DFT-HSE06 predicts that Cs2SeI4 in I4/mmm (remark: without LO-TO splitting) has a highest-frequency Γ mode without LO–TO splitting of 138 cm⁻¹.